HSE06+D3(BJ) predicts that an isolated sheet of 1T-niobium ditelluride (1L) (remark: doubtful: it includes the strain energy of another functional's geometry) has a ΔEf of -0.26 eV/atom.